Computed values

r2SCAN meta-GGA predicts that Nb2ScB4 [Immm] has a V/N of 11 Å^3/atom.
r²SCAN+rVV10 gives HfNF [R-3m] a V/N of 11 Å^3/atom.